low-cristobalite SiO2(101) surface with 4.9 F per 100 Å², etch step (*O)SiF3 + HF(g) → *OH + SiF4(g) (HF breaking the last Si-O back bond; once the site has reacted with 2 HF), A_cell = 1.63 nm² by transition-state theory on HSE06-D3(BJ)//r2SCAN+rVV10 (remark: r2SCAN+rVV10 missed its lab check on barriers) → log10 reaction rate (s⁻¹ per free site, from gas, 1 Torr, 25 °C) -13.7, log10 reaction rate (s⁻¹ per free site, from gas, 1 Torr, 250 °C) -6.9, log10 reaction rate (s⁻¹ per free site, from gas, 1 Torr, 600 °C) -3.2, log10 of the forward rate constant (s⁻¹) at 25 °C, starting from the adsorbed reactant -8.5, log10 of the forward rate constant (s⁻¹) at 250 °C, starting from the adsorbed reactant 0.2, log10 of the forward rate constant (s⁻¹) at 600 °C, starting from the adsorbed reactant 4.8
a-InGaZnO4 at a low density of 5.24 g/cm³, O atom (bonded to 2 In and 2 Ga at 1.91 to 2.42 Å), sample 5, generated by quenching, no defect introduced by LAK on r2SCAN geometries (remark: such values missed their lab check; a learned potential made the glass) → ¹⁷O quadrupolar coupling constant C_Q 3.30 MHz
hafnium oxide (Pca2_1, #29), point defect Y(Hf), μ_tot(q = +1) = 2 μB, μ_tot(q = 0) = 1 μB by DD-r2SCAN (remark: the same atoms are lower as another defect; from an extrapolated curve; such barriers missed their lab check, and real ones can be far lower) → ΔEb for hole capture, q = 0 (classical, from potential energy curves along the configuration coordinate) 0.02 eV, Marcus hole-capture barrier, q = 0 0.03 eV
bare Ru(0001), TiCl4 adsorbed on a full inhibitor layer of acetylacetone (enol) (bound by Hacac → C5H7O2* + ½ H2; 2.5 per nm²), less one molecule per cell,, 1.57 nm² cell by optB88-vdW//r2SCAN+rVV10 (remark: not checked against measurements) → molecular E_ads, negative for exothermic adsorption -1.31 eV